DFT results

With HSE06 + spin-orbit coupling, we obtain for an In$_{0.25}$Ga$_{0.75}$As$_{0.8125}$Sb$_{0.1875}$/GaAs$_{1-x}$Sb$_{x}$ (x = 0.5625) heterostructure grown on InP(001) a conduction band discontinuity ΔE$_{c}$ (positive if higher in the second layer) of 0.378 eV, a valence band discontinuity ΔE$_{v}$ (positive if higher in the first layer) of -0.244 eV, a calculated E$_{g}$(first layer) of 0.558 eV and a calculated E$_{g}$(second layer) of 0.693 eV. Calculations on an In$_{0.0625}$Al$_{0.0625}$Ga$_{0.875}$N/GaN heterostructure grown on GaN(0001) with HSE06 + spin-orbit coupling yield a conduction band discontinuity ΔE$_{c}$ (positive if higher in the second layer) of 0.096 eV, a calculated E$_{g}$(first layer) of 3.071 eV and a calculated E$_{g}$(second layer) of 3.223 eV. With a dielectric-dependent hybrid + spin-orbit coupling, we obtain for a β-Al$_{x}$In$_{1-x}$GaO$_{3}$ (x = 0.5)/β-(Al$_{x}$Ga$_{1-x}$)$_{2}$O$_{3}$ (x = 0.625) heterostructure grown on β-Ga$_{2}$O$_{3}$(010) a conduction band discontinuity ΔE$_{c}$ (positive if higher in the second layer) of 1.383 eV, a calculated E$_{g}$(first layer) of 4.691 eV and a calculated E$_{g}$(second layer) of 6.367 eV. With HSE06 + spin-orbit coupling, we obtain for an In$_{0.75}$Ga$_{0.25}$As$_{0.8125}$P$_{0.1875}$/GaAs$_{1-x}$Sb$_{x}$ (x = 0.3125) heterostructure grown on InP(001) a conduction band discontinuity ΔE$_{c}$ (positive if higher in the second layer) of 0.342 eV, a valence band discontinuity ΔE$_{v}$ (positive if higher in the first layer) of -0.344 eV, a calculated E$_{g}$(first layer) of 0.630 eV and a calculated E$_{g}$(second layer) of 0.628 eV. With HSE06 + spin-orbit coupling, we obtain for an In$_{x}$Al$_{1-x}$As (x = 0.4375)/In$_{0.875}$Ga$_{0.125}$As$_{0.5}$P$_{0.5}$ heterostructure grown on InP(110) a conduction band discontinuity ΔE$_{c}$ (positive if higher in the second layer) of -0.481 eV, a valence band discontinuity ΔE$_{v}$ (positive if higher in the first layer) of -0.127 eV, a calculated E$_{g}$(first layer) of 1.497 eV and a calculated E$_{g}$(second layer) of 0.889 eV. With HSE06 + spin-orbit coupling, we obtain for an In$_{x}$Ga$_{1-x}$As (x = 0.75)/InP heterostructure grown on InP(001) a conduction band discontinuity ΔE$_{c}$ (positive if higher in the second layer) of 0.428 eV, a valence band discontinuity ΔE$_{v}$ (positive if higher in the first layer) of 0.508 eV, a calculated E$_{g}$(first layer) of 0.448 eV and a calculated E$_{g}$(second layer) of 1.384 eV. With HSE06 + spin-orbit coupling, we obtain for an InAs$_{1-x}$P$_{x}$ (x = 0.1875)/InAs$_{1-x}$P$_{x}$ (x = 0.5625) heterostructure grown on GaSb(001) a conduction band discontinuity ΔE$_{c}$ (positive if higher in the second layer) of 0.161 eV, a valence band discontinuity ΔE$_{v}$ (positive if higher in the first layer) of 0.091 eV, a calculated E$_{g}$(first layer) of 0.393 eV and a calculated E$_{g}$(second layer) of 0.645 eV. With HSE06 + spin-orbit coupling, we obtain for CdTe/Cd0.25Mg0.75Te on CdTe(001) a conduction band discontinuity ΔE$_{c}$ (positive if higher in the second layer) of 0.685 eV, a valence band discontinuity ΔE$_{v}$ (positive if higher in the first layer) of 0.477 eV, a calculated E$_{g}$(first layer) of 1.266 eV and a calculated E$_{g}$(second layer) of 2.429 eV. Calculations on InAs0.8125Sb0.1875/AlSb on GaSb(110) with HSE06 + spin-orbit coupling yield a conduction band discontinuity ΔE$_{c}$ (positive if higher in the second layer) of 1.314 eV, a valence band discontinuity ΔE$_{v}$ (positive if higher in the first layer) of -0.010 eV, a calculated E$_{g}$(first layer) of 0.129 eV and a calculated E$_{g}$(second layer) of 1.433 eV. With HSE06 + spin-orbit coupling, we obtain for Al0.75Ga0.25N/Al0.4375Ga0.5625N on AlN(0001) a conduction band discontinuity ΔE$_{c}$ (positive if higher in the second layer) of -0.436 eV, a calculated E$_{g}$(first layer) of 5.042 eV and a calculated E$_{g}$(second layer) of 4.265 eV. With HSE06 + spin-orbit coupling, we obtain for an InP/In$_{x}$Ga$_{1-x}$As (x = 0.4375) heterostructure grown on InP(110) a conduction band discontinuity ΔE$_{c}$ (positive if higher in the second layer) of -0.323 eV, a valence band discontinuity ΔE$_{v}$ (positive if higher in the first layer) of -0.460 eV, a calculated E$_{g}$(first layer) of 1.384 eV and a calculated E$_{g}$(second layer) of 0.601 eV. With HSE06 + spin-orbit coupling, we obtain for Ge/Si0.25Ge0.71875Sn0.03125 on Ge(001) a conduction band discontinuity ΔE$_{c}$ (positive if higher in the second layer) of -0.029 eV, a valence band discontinuity ΔE$_{v}$ (positive if higher in the first layer) of 0.122 eV, a calculated E$_{g}$(first layer) of 0.716 eV and a calculated E$_{g}$(second layer) of 0.809 eV. With HSE06 + spin-orbit coupling, we obtain for Hg0.5625Mg0.4375Se/Cd0.9375Mg0.0625Se on CdSe(001) a conduction band discontinuity ΔE$_{c}$ (positive if higher in the second layer) of 0.278 eV, a valence band discontinuity ΔE$_{v}$ (positive if higher in the first layer) of 0.090 eV, a calculated E$_{g}$(first layer) of 1.128 eV and a calculated E$_{g}$(second layer) of 1.496 eV. With HSE06 + spin-orbit coupling, we obtain for a ZnSe$_{1-x}$Te$_{x}$ (x = 0.125)/Zn$_{0.5625}$Cd$_{0.4375}$S$_{0.9375}$Te$_{0.0625}$ heterostructure grown on GaAs(001) a conduction band discontinuity ΔE$_{c}$ (positive if higher in the second layer) of -0.370 eV, a valence band discontinuity ΔE$_{v}$ (positive if higher in the first layer) of 0.529 eV, a calculated E$_{g}$(first layer) of 2.072 eV and a calculated E$_{g}$(second layer) of 2.230 eV. With HSE06 + spin-orbit coupling, we obtain for In0.0625Al0.5Ga0.4375As0.1875Sb0.8125/GaSb on InAs0.8125P0.1875(001) a conduction band discontinuity ΔE$_{c}$ (positive if higher in the second layer) of -0.237 eV, a valence band discontinuity ΔE$_{v}$ (positive if higher in the first layer) of -0.345 eV, a calculated E$_{g}$(first layer) of 1.217 eV and a calculated E$_{g}$(second layer) of 0.634 eV. With HSE06 + spin-orbit coupling, we obtain for AlAs0.75Sb0.25/AlAs0.625Sb0.375 on InP(001) a conduction band discontinuity ΔE$_{c}$ (positive if higher in the second layer) of 0.111 eV, a valence band discontinuity ΔE$_{v}$ (positive if higher in the first layer) of -0.089 eV, a calculated E$_{g}$(first layer) of 1.500 eV and a calculated E$_{g}$(second layer) of 1.523 eV. With HSE06 + spin-orbit coupling, we obtain for AlAs0.5625Sb0.4375/In0.625Ga0.375As on InP(001) a conduction band discontinuity ΔE$_{c}$ (positive if higher in the second layer) of -0.911 eV, a valence band discontinuity ΔE$_{v}$ (positive if higher in the first layer) of -0.106 eV, a calculated E$_{g}$(first layer) of 1.553 eV and a calculated E$_{g}$(second layer) of 0.536 eV. With HSE06 + spin-orbit coupling, we obtain for a Hg$_{x}$Zn$_{1-x}$Se (x = 0.0625)/Zn$_{x}$Mg$_{1-x}$Se (x = 0.875) heterostructure grown on GaAs(110) a conduction band discontinuity ΔE$_{c}$ (positive if higher in the second layer) of 0.173 eV, a valence band discontinuity ΔE$_{v}$ (positive if higher in the first layer) of 0.175 eV, a calculated E$_{g}$(first layer) of 2.078 eV and a calculated E$_{g}$(second layer) of 2.425 eV. With HSE06 + spin-orbit coupling, we obtain for an In$_{0.5625}$Al$_{0.4375}$As$_{0.375}$Sb$_{0.625}$/InAs heterostructure grown on InAs(001) a conduction band discontinuity ΔE$_{c}$ (positive if higher in the second layer) of -0.908 eV, a valence band discontinuity ΔE$_{v}$ (positive if higher in the first layer) of 0.338 eV, a calculated E$_{g}$(first layer) of 0.870 eV and a calculated E$_{g}$(second layer) of 0.300 eV. With a dielectric-dependent hybrid + spin-orbit coupling, we obtain for a BaSnO$_{3}$/Sr$_{x}$Pb$_{1-x}$SnO$_{3}$ (x = 0.5) heterostructure grown on Sr$_{0.5}$Pb$_{0.5}$SnO$_{3}$(001) (remark: this method failed a lab check: barrier for electrons) a conduction band discontinuity ΔE$_{c}$ (positive if higher in the second layer) of 0.888 eV. With HSE06 + spin-orbit coupling, we obtain for an AlAs$_{1-x}$P$_{x}$ (x = 0.75)/GaAs heterostructure grown on GaAs(001) a conduction band discontinuity ΔE$_{c}$ (positive if higher in the second layer) of 0.246 eV, a valence band discontinuity ΔE$_{v}$ (positive if higher in the first layer) of -0.811 eV, a calculated E$_{g}$(first layer) of 1.870 eV and a calculated E$_{g}$(second layer) of 1.304 eV. With HSE06 + spin-orbit coupling, we obtain for a Zn$_{x}$Cd$_{1-x}$Se (x = 0.875)/Hg$_{x}$Zn$_{1-x}$Se (x = 0.125) heterostructure grown on ZnSe(001) a conduction band discontinuity ΔE$_{c}$ (positive if higher in the second layer) of -0.185 eV, a valence band discontinuity ΔE$_{v}$ (positive if higher in the first layer) of -0.107 eV, a calculated E$_{g}$(first layer) of 2.139 eV and a calculated E$_{g}$(second layer) of 1.847 eV. With HSE06 + spin-orbit coupling, we obtain for an Al$_{0.375}$Ga$_{0.625}$As$_{0.875}$P$_{0.125}$/In$_{0.3125}$Al$_{0.6875}$As$_{0.9375}$P$_{0.0625}$ heterostructure grown on AlAs(001) a conduction band discontinuity ΔE$_{c}$ (positive if higher in the second layer) of -0.125 eV, a valence band discontinuity ΔE$_{v}$ (positive if higher in the first layer) of 0.049 eV, a calculated E$_{g}$(first layer) of 1.870 eV and a calculated E$_{g}$(second layer) of 1.794 eV. With HSE06 + spin-orbit coupling, we obtain for Si0.625Ge0.3125Sn0.0625/Si0.96875Sn0.03125 on Si0.75Ge0.25(001) a conduction band discontinuity ΔE$_{c}$ (positive if higher in the second layer) of -0.179 eV, a valence band discontinuity ΔE$_{v}$ (positive if higher in the first layer) of 0.373 eV, a calculated E$_{g}$(first layer) of 0.788 eV and a calculated E$_{g}$(second layer) of 0.982 eV. With HSE06 + spin-orbit coupling, we obtain for In0.625Ga0.375As/In0.375Ga0.625As on InP(001) a conduction band discontinuity ΔE$_{c}$ (positive if higher in the second layer) of 0.079 eV, a valence band discontinuity ΔE$_{v}$ (positive if higher in the first layer) of -0.013 eV, a calculated E$_{g}$(first layer) of 0.536 eV and a calculated E$_{g}$(second layer) of 0.602 eV. Calculations on Al0.5Ga0.5As0.0625P0.9375/In0.3125Al0.5Ga0.1875As on GaAs(001) with HSE06 + spin-orbit coupling yield a conduction band discontinuity ΔE$_{c}$ (positive if higher in the second layer) of 0.246 eV, a valence band discontinuity ΔE$_{v}$ (positive if higher in the first layer) of -0.391 eV, a calculated E$_{g}$(first layer) of 1.804 eV and a calculated E$_{g}$(second layer) of 1.659 eV. With HSE06 + spin-orbit coupling, we obtain for an AlAs$_{1-x}$Sb$_{x}$ (x = 0.5)/In$_{x}$Al$_{1-x}$As (x = 0.5625) heterostructure grown on InP(001) a conduction band discontinuity ΔE$_{c}$ (positive if higher in the second layer) of -0.479 eV, a valence band discontinuity ΔE$_{v}$ (positive if higher in the first layer) of 0.206 eV, a calculated E$_{g}$(first layer) of 1.566 eV and a calculated E$_{g}$(second layer) of 1.293 eV. Calculations on an Al$_{x}$Ga$_{1-x}$N (x = 0.375)/Al$_{x}$Ga$_{1-x}$N (x = 0.1875) heterostructure grown on GaN(0001) with HSE06 + spin-orbit coupling yield a conduction band discontinuity ΔE$_{c}$ (positive if higher in the second layer) of -0.220 eV, a calculated E$_{g}$(first layer) of 3.881 eV and a calculated E$_{g}$(second layer) of 3.572 eV. With HSE06 + spin-orbit coupling, we obtain for Ge/Si0.6875Ge0.3125 on Si(001) a conduction band discontinuity ΔE$_{c}$ (positive if higher in the second layer) of -0.291 eV, a valence band discontinuity ΔE$_{v}$ (positive if higher in the first layer) of 0.731 eV, a calculated E$_{g}$(first layer) of 0.455 eV and a calculated E$_{g}$(second layer) of 0.896 eV. Calculations on a PbZr$_{x}$Ge$_{1-x}$O$_{3}$ (x = 0.75)/CaHfO$_{3}$ heterostructure grown on KTaO$_{3}$(001) with a dielectric-dependent hybrid + spin-orbit coupling (remark: this method failed a lab check: barrier for electrons) yield a conduction band discontinuity ΔE$_{c}$ (positive if higher in the second layer) of 2.552 eV. Calculations on an Al$_{0.3125}$Ga$_{0.6875}$P$_{0.75}$Sb$_{0.25}$/GaAs heterostructure grown on GaAs(001) with HSE06 + spin-orbit coupling yield a conduction band discontinuity ΔE$_{c}$ (positive if higher in the second layer) of -0.159 eV, a valence band discontinuity ΔE$_{v}$ (positive if higher in the first layer) of -0.080 eV, a calculated E$_{g}$(first layer) of 1.543 eV and a calculated E$_{g}$(second layer) of 1.304 eV. Calculations on an In$_{0.375}$Ga$_{0.625}$As$_{0.625}$P$_{0.375}$/In$_{x}$Ga$_{1-x}$P (x = 0.5625) heterostructure grown on In$_{0.5625}$Ga$_{0.4375}$P(001) with HSE06 + spin-orbit coupling yield a conduction band discontinuity ΔE$_{c}$ (positive if higher in the second layer) of 0.224 eV, a valence band discontinuity ΔE$_{v}$ (positive if higher in the first layer) of 0.364 eV, a calculated E$_{g}$(first layer) of 1.228 eV and a calculated E$_{g}$(second layer) of 1.816 eV.